Calculated properties

Crystal  System  Method  Remark  ¹⁷O quadrupolar coupling constant C_Q [MHz]
reduced-density amorphous InGaZnO<sub>4</sub> (ρ = 5.24 g cm⁻³)  O atom (bonded to 2 Ga and 1 Zn; 3.94 Å from the defect) at an O vacancy holding two H (charge +2; as one H on metal and a hydroxyl; the missing O was bonded to 2 In and 2 Zn; nearest metals Zn at 1.9 Å, Zn at 2.0 Å, In at 2.3 Å, In at 2.7 Å and Ga at 3.5 Å)  HSE06 on r2SCAN geometries  such values missed their lab check; a learned potential made the glass  5.95